First-principles data

Calculations on (Li, Sc)-codoped w-ZnO with Li on 8.33% and Sc on 8.33% of cation sites (fully relaxed Zn40Li4Sc4O48 supercell, one special quasi-random structure) with r²SCAN+rVV10 yield a cell volume per cation of 23.53 Å3, a ratio of the c to the a lattice parameter of 1.576 and a ⟨u⟩ of 0.3896.
With r²SCAN+rVV10, we obtain for In-doped layered hexagonal Al0.67Sc0.33N (16.7% of cation sites, layers held flat) (fully relaxed Al24Sc16In8N48 supercell, one special quasi-random structure) a cell volume per cation of 23.44 Å3 and a ratio of the c to the a lattice parameter of 1.264.
Calculations on wurtzite Al0.75Sc0.25N with B on 4.17% of the cation sites (stress-free, one quasi-random Al34Sc12B2N48 cell, lowest unconstrained path found for polarization reversal in 48 formula units) with r²SCAN+rVV10 yield a volume per cation at the transition state of 22.38 Å3, a ratio of lattice constants c/a at the transition state of 1.529 and a calculated band gap (at the transition state) of 3.15 eV.
With r²SCAN+rVV10, we obtain for wurtzite Al0.75Sc0.25N with Y on 8.33% of the cation sites ((0001) film at -3% biaxial strain, one quasi-random Al32Sc12Y4N48 cell, uniform polarization reversal through the layered hexagonal structure) a volume per cation at the transition state of 21.07 Å3, a ratio of lattice constants c/a at the transition state of 1.506 and a calculated band gap (at the transition state) of 2.16 eV.
Calculations on the tetragonal polymorph of HfO2 (P42/nmc) with 6.25% of its cation sites taken by Si and 6.25% by Ce (fully relaxed Hf28Si2Ce2O64 supercell, one special quasi-random structure) with r²SCAN+rVV10 (remark: the tetragonal cell is distorted, and is tetragonal only on average) yield a cell volume per cation of 33.56 Å3.
Calculations on tetragonal (P42/nmc) Hf0.5Zr0.5O2 with Al on 12.5% of the cation sites and Ta on 12.5% of the cation sites (stress-free, one quasi-random Hf12Zr12Al4Ta4O64 cell) with r²SCAN+rVV10 (remark: the tetragonal cell is distorted, and is tetragonal only on average) yield a cell volume per cation of 33.00 Å3.
With r²SCAN+rVV10, we obtain for polar orthorhombic (Pca21) ZrO2 with uncompensated vacancies on 3.12% of the O sites ((001) film at 0% biaxial strain, Zr32O62 cell) a cell volume per cation of 33.77 Å3, a ⟨δ_polar⟩ of the anions from fluorite sites of 0.308 Å and an average biaxial film stress σf (compressive negative) of 0.0 GPa.
Calculations on wurtzite-structure AlN with 50% of its cation sites occupied by Sc (fully relaxed Al24Sc24N48 supercell, one special quasi-random structure) with r²SCAN+rVV10 yield a cell volume per cation of 23.89 Å3, a ratio of the c to the a lattice parameter of 1.423 and a ⟨u⟩ of 0.4208.
Calculations on (Li, Zr)-codoped w-GaN with Li on 12.5% and Zr on 25% of cation sites (fully relaxed Ga30Zr12Li6N48 supercell, one special quasi-random structure) with r²SCAN+rVV10 yield a cell volume per cation of 24.54 Å3, a ratio of the c to the a lattice parameter of 1.535 and a ⟨u⟩ of 0.3944.
With r²SCAN+rVV10, we obtain for antipolar orthorhombic (Pbca) ZrO2 with Ge on 12.5% of the cation sites, with the dopants clustered on neighbouring sites (fully relaxed Zr28Ge4O64 supercell) a cell volume per cation of 33.06 Å3.
Calculations on wurtzite-structure Al0.83Sc0.17N with 2.08% of its cation sites occupied by Y (zero pressure, single Al39Sc8YN48 SQS realization, lowest switching path found with all atoms free to move independently, 48 f.u.) with r²SCAN+rVV10 yield a volume per cation at the transition state of 22.49 Å3, a ratio of lattice constants c/a at the transition state of 1.575 and a calculated band gap (at the transition state) of 3.79 eV.
With r²SCAN+rVV10, we obtain for orthorhombic antipolar Hf0.5Zr0.5O2 (space group No. 61, Pbca) containing zinc on 3.12% of its cation sites and charge-balancing oxygen vacancies on 1.56% of its O sites (fully relaxed Zr16Hf15ZnO63 supercell, one special quasi-random structure) a cell volume per cation of 33.28 Å3.
With r²SCAN+rVV10, we obtain for HfO2:(In,Ta) in the polar Pca2₁ phase, on 3.12% and 3.12% of cation sites respectively (σ = 0, one Hf30InTaO64 SQS supercell, coherent polarization reversal with polar/spacer layer exchange) a volume per cation at the transition state of 35.16 Å3 and a calculated band gap (at the transition state) of 4.70 eV.
With r²SCAN+rVV10, we obtain for La,Gd-codoped t-ZrO2 (P42/nmc) with 3.12% La and 3.12% Gd on the cation sublattice and 1.56% of O sites vacant for charge compensation (fully relaxed Zr30LaGdO63 supercell, one special quasi-random structure) a cell volume per cation of 34.04 Å3.
Calculations on wurtzite-structure Al0.75Sc0.25N with 16.7% of its cation sites occupied by La (zero stress, single Al28Sc12La8N48 SQS, homogeneous polarization switching via the nonpolar h-BN-like phase) with r²SCAN+rVV10 yield a volume per cation at the transition state of 24.87 Å3, a ratio of lattice constants c/a at the transition state of 1.274 and a calculated band gap (at the transition state) of 1.65 eV.
With r²SCAN+rVV10, we obtain for polar orthorhombic (Pca21) ZrO2 with Gd on 6.25% of the cation sites and compensating vacancies on 1.56% of the O sites ((001)-oriented film at -2% epitaxial strain, biaxial, one Zr30Gd2O63 special quasirandom structure, uniform switching through the Pbcm phase, oxygen ions passing through the cation planes) (remark: 4f levels left out) a volume per cation at the transition state of 33.08 Å3 and a calculated band gap (at the transition state) of 3.63 eV.